With vdW-DF3-opt2, we obtain for TcCdBi2O6 (space group R3) a net magnetization of 0.00 μB/atom.

Calculations on h-BN (space group P63/mmc) with rev-vdW-DF2 yield a net magnetization of 0.00 μB/atom.

With r2SCAN+rVV10, we obtain for In2Te2Se (space group Cc) a net magnetization of 0.00 μB/atom.

With r²SCAN, we obtain for RuReNbHf (space group F-43m) a net magnetization of 0.00 μB/atom.